We ran Boltzmann equation in r2SCAN on cubic ordered CdSe0.25S0.75 in P-43m (temperature: 300, grain: 50) and found that its r2SCAN BTE lattice thermal conductivity at 300 K, averaged over x, y and z is 8.83 W/(m·K), its minimum principal component of κ_ph(300 K) from the BTE at the r²SCAN level is 8.83 W/(m·K), its κ_ph anisotropy ratio (max/min, 300 K, r2SCAN-BTE) is 1.00, its mean fractional phonon linewidth at T = 300 K from r²SCAN Boltzmann transport calculations is 1.67 %, its wave-like tunneling fraction of the lattice thermal conductivity at 300 K from the Boltzmann transport equation with r2SCAN is 1.96 % and its direction-averaged κ_L (r2SCAN, 300 K, 50 nm grains) is 2.8 W/(m·K). When orthorhombic Sr2SiO4 in Pnma is calculated with HSE06, the computed smallest direct gap is 5.28 eV.